Calculated properties

Q: What does LDA give for the neutral Si vacancy (VSi) (10-fold site) in pentatantalum trisilicide in Fmmm (Si-rich limit, 32-atom supercell)?
A: The energy of formation is 4.5 eV.

Task: estimate the LDA result for the neutral Si vacancy (VSi) (site 4 of 4) in Ge2Si in P3m1 (Ge-rich limit, 48-atom supercell) (remark: doubtful: it includes the strain energy of another functional's geometry).
Answer: energy of formation 2.2 eV